Simulation summary

r2SCAN on r2SCAN+rVV10 geometries gives an N atom (in C8H23N2Si; bonded to H, 2 C and Si; donating an H bond to O) of reacted SiH2(NEt2)2 (turned into C8H23N2Si (with H from the slab, on Ga and O)) on amorphous InGaZnO4 with 6.9 OH groups/nm² (adsorption density 0.43 nm⁻²) (remark: one small patch, and a learned potential made the glass; the surface is metastable, as it has a lower form; other products may be lower) a ground-state QTAIM charge of N of -1.31 e, a Q_Bader of N (final state, incl. core-hole charge) of -1.28 e and a Bader electrons gained by the adsorbate upon core-hole creation (overestimates the charge transfer) of 0.15. PBEsol on HSE06 geometries gives Ca on Y's site next to Hf on Y's site in cubic Y2O3 (Ia-3) (charge +1, spin 1/2, on the Y site with 6 O at a mean 2.28 Å and the Y site with 6 O at a mean 2.28 Å, about C1 symmetry) a total spin population on the Ca atoms of 0.00 electrons, a total spin population on the Hf atoms of 0.00 electrons, a total spin population on the O atoms of 1.02 electrons and a total spin population on the Y atoms of -0.02 electrons.